TiVCl$_6$ in #12, cobalt substituting for vanadium, 1-in-4 replacement; optPBE-vdW (remark: doubtful); net spin moment of the cell: 0.339 μB; largest spin moment on one atom: 2.190 μB